Calculated properties

r2SCAN run on monoclinic InAl7As7P in No. 8, -3% biaxial strain in the (100) plane (remark: doubtful) finished: CBM effective mass = 0.32 m0
optB86b-vdW run on monoclinic C5FeO5 in No. 15, at 8 GPa finished: CBM effective mass = 4.10 m0
PBEsol run on InGa2AlSb4 in Aem2 (remark: doubtful: the gap is so narrow that the bands may be inverted) finished: CBM effective mass = 0.02 m0
r2SCAN run on MgBeSnPbP4 in Aem2 finished: CBM effective mass = 0.22 m0
TASK run on orthorhombic indium sulfide InS in No. 58, +1.5% uniaxial strain along [100] finished: CBM effective mass = 0.62 m0; vs experimental value: unstrained InS (orthorhombic, Pnnm): electron mass = 0.4 m_e
PBEsol run on tetragonal barium lead manganese oxide BaPbMnO4 in No. 107 (remark: doubtful: it relaxed to a cell whose proportions differ from the given one's by over 8%) finished: CBM effective mass = 0.43 m0
BEEF-vdW run on monoclinic Cu4Zn2SiGeS8 in No. 5, +1% uniaxial strain along [010] finished: CBM effective mass = 0.22 m0
rVV10 run on monoclinic C38H22 in No. 14, at 2 GPa (remark: doubtful: two programs disagree under rVV10) finished: CBM effective mass = 2.74 m0
SCAN+rVV10 run on InGaMgS4 in R3m finished: CBM effective mass = 0.22 m0
TASK run on tetragonal Ag3PS4 in No. 121 finished: CBM effective mass = 0.30 m0
r2SCAN run on tetragonal cesium silver cadmium sulfide CsAgCdS2 in No. 119 finished: CBM effective mass = 0.26 m0
MVS run on trigonal SiC in No. 156, +1.5% shear strain between [11-20] and [0001] finished: CBM effective mass = 0.35 m0; vs experimental value: unstrained SiC (phase not stated): electron mass = 0.6 m_e
r2SCAN run on orthorhombic Ag2HgSiSe4 in No. 31 finished: CBM effective mass = 0.09 m0
SCAN+rVV10 run on NaBrF2 in R-3m, at 15 GPa finished: CBM effective mass = 0.72 m0
r²SCAN+D3(BJ) run on C4H8N10O8 in P-1 (remark: doubtful) finished: CBM effective mass = 4.39 m0
r2SCAN run on monoclinic yttrium scandium oxide YScO4 in No. 8, +1% biaxial strain in the (001) plane (remark: doubtful) finished: CBM effective mass = 4.06 m0